Calculated properties

cubic V$_{3}$Cu (Pm$\bar{3}$n), neutral vanadium vacancy ($\mathrm{Vac_{V}}$), simulation box of 32 atoms by r²SCAN (remark: doubtful) -> mean density of states in a window of roughly ±0.4 eV centred on E$_{F}$ 1.039 states/eV per atom, spin polarization near E$_{F}$ 1.40 %, total spin magnetic moment of the cell 2.699 μB, largest on-site spin moment 1.713 μB
CuRhCo₁₂Pd₂ (Imm2, No. 44) by GGA-PBEsol -> mean density of states in a window of roughly ±0.4 eV centred on E$_{F}$ 0.922 states/eV per atom, spin polarization near E$_{F}$ -55.21 %, largest on-site spin moment 1.723 μB, formation energy referenced to the P$\bar{6}$m2 phases of RhCo$_{6}$Pd and CuCo$_{6}$Pd -2.441 meV/atom
tetragonal ordered Mg$_{0.5}$Zn$_{0.5}$O (P$\bar{4}$m2) by SevenNet-l3i5+D3(BJ) (machine-learned potential) -> volume per atom 12 Å³ per atom
Ni2B (Fm-3m), (110) surface, 8.5 Å film by r²SCAN -> surface energy σ 2.3 J/m2
reidite (ZrSiO$_{4}$), Fe at the Zr position ($\mathrm{Fe_{Zr}}$), substituted fraction x = 1/8 by r2SCAN+rVV10 -> total spin magnetic moment of the cell 6 μB, largest on-site spin moment 4.154 μB
monoclinic Ag$_{2}$ZnCoTeO$_{6}$ (C2) by EV93 -> magnetization M 0.3 Bohr magnetons per atom
monoclinic ScTaO$_{4}$ (P2/m) by rVV10 (remark: doubtful) -> m$_{e}$* 1.42 m0
Hf5MnFe4 (P4/mmm) by HSE (remark: doubtful: it includes the strain energy of another functional's geometry) -> ΔE$_{f}$ 0.2 eV/atom
tetragonal Pt$_{4}$NiAg(110) surface (P4/mmm), 7.8 Å thick film by EAM (force field) -> surface energy σ 2.1 J/m2
cubic Cs$_{2}$MnBr$_{6}$(110) surface (Fm$\bar{3}$m), 11.2 Å thick film by BLYP -> largest on-site spin moment 3.066 μB
orthorhombic HfZrMn$_{3}$Ge$_{4}$ (Fmm2) by GGA-PBEsol -> ΔE$_{f}$ -0.5 eV/atom
trigonal Au$_{2}$In$_{6}$Sn(10$\bar{1}$0) surface (P$\bar{3}$m1), 8.0 Å thick film by r²SCAN -> calculated E$_{g}$ 0.0 eV